Within r2SCAN, Th$_{3}$N$_{4}$ (space group #166) (evaluated at temperature T = 600 K) is found to have a median free path (heat carriers) of 12 nm, a median speed (heat carriers) of 2.6 km/s and a median lifetime (heat carriers) of 5.5 ps.

Within r2SCAN, scheelite ScVO$_{4}$ (evaluated at temperature T = 600 K) is found to have a median free path (heat carriers) of 2.8 nm, a median speed (heat carriers) of 3.3 km/s and a median lifetime (heat carriers) of 0.79 ps.